PBEsol gives a single S adatom on W(211) a dTS(ad–W), shortest, lowest-barrier hop of 2.45 Å, an adatom height at the transition state of the easiest hop, relative to the clean surface's outermost atom of 1.11 Å, a Bader charge at the transition state of the lowest-barrier hop of -0.86 e and a magnitude of the adatom's Hirshfeld spin moment at the transition state of the lowest-barrier hop of 0.00 μB.

rev-vdW-DF2 gives an ordered monolayer of the thiol C6H6S (R-SH → RS* + H*, R = phenyl, H* on a surface anion) on bare RuO2(110) surface (remark: not checked against measurements; r2SCAN+rVV10's magnetism here may be an artefact; a small difference, which magnifies errors; at one density or more, without spin, though the layer may be magnetic) a grafting energy per additional molecule between grafting densities of 2.55 and 3.40 nm⁻² (negative = favourable) of -1.3 eV and a grafting energy per additional molecule between grafting densities of 3.40 and 5.10 nm⁻² (negative = favourable) of -1.3 eV.

CCSD(T)//ωB97X-D3(BJ) predicts that the gas-phase dissociative ionization e⁻ + Y(iPr)Cl2 → Y(iPr)Cl + Cl⁺ + 2 e⁻ (remark: not checked against measurements) has a thermochemical threshold at 0 K of 18.29 eV.

harmonic transition-state theory on r2SCAN+rVV10//rev-vdW-DF2 gives the reaction Ir(EtCp)(cod)* → Ir(EtCp)* + cod* on Ir(211) precovered with 7.7 NH per nm² (1.82 nm² cell, cod: 1,5-cyclooctadiene) (remark: the same calculation in rev-vdW-DF2 missed its lab check on clean surfaces' barriers; an adsorbed state may be short-lived; the path may rise further; only an estimate, as no saddle converged; may be too fast, as any rise to the separated fragments isn't counted) a log10(k1/s⁻¹), forward step, T = 200 °C of -12.9, a log10(k1/s⁻¹), forward step, T = 300 °C of -8.3 and a log10(k1/s⁻¹), forward step, T = 400 °C of -5.1.

B3LYP-D4/C-PCM predicts that the first intermediate in the aqueous cleavage of the Si-O bond of SiF3-OTi(OH)3 (a cluster model of a silicate of Ti) by H3PO4 (3 further explicit waters, etchant at 1 mol/L, associative path; at this point: adduct) has a Si–O distance to the leaving group of 1.645 Å.

r2SCAN+rVV10 predicts that the ligand transfer Cl* + Hdmae → dmae* + HCl (dmae = 2-dimethylaminoethoxide), which hands dmae to a top Mg atom (originally bonded to 5 Cl) on MgCl2(10-14) (1.56 nm² supercell) has a ΔZPE of activation from the adsorbed state of -0.11 eV, a ΔZPE of the transition state relative to the separated reactants of -0.08 eV and a zero-point energy contribution to the adsorption energy prior to reaction of 0.03 eV.

r2SCAN gives W on Si's site in ZrSi2 (Cmcm) (the lowest of the inequivalent sites) (remark: not checked against measurements) a W impurity formation energy, referenced to bulk W and bulk Si of 2.36 eV.

harmonic transition-state theory on RPBE//rev-vdW-DF2 predicts that the reaction PtCl2(CO)2* → PtCl2(CO)* + CO* on Si-terminated PtSi(011) (axes b < a < c) precovered with 15.8 Si per nm² (supercell area of 1.58 nm²) (remark: the surface itself rearranges; an adsorbed state may be short-lived; the search may have missed a lower arrangement of the layer; only an estimate, as no saddle converged; may be too fast, as any rise to the separated fragments isn't counted) has a log10(k1/s⁻¹), forward step, T = 200 °C of 10.7, a log10(k1/s⁻¹), forward step, T = 300 °C of 11.4 and a log10(k1/s⁻¹), forward step, T = 400 °C of 11.8.